crystal	symmetry	case	theory	remark	result
monoclinic NiCo$_{2}$CuSn$_{4}$	C2/m, monoclinic	in the NiAu$_{2}$CuSn$_{4}$ lattice	HISS	-	density of states within about 0.2 eV of the Fermi energy 0.463 states/eV per atom
hexagonal SrIr$_{3}$Al$_{2}$	P6/mmm, hexagonal	-	DFT-PBEsol	without LO-TO splitting	highest-frequency Γ mode without LO–TO splitting 414 cm^-1
orthorhombic ordered InTe$_{0.5}$Se$_{0.5}$	Fmmm, orthorhombic	-1.5% (010) biaxial strain	DFT-HSE06	-	calculated bandgap 0.23 eV
orthorhombic Sr$_{2}$NiAuAl$_{4}$	Amm2, orthorhombic	-	DFT-HSE06	doubtful: it includes the strain energy of another functional's geometry	formation energy per atom -0.49 eV per atom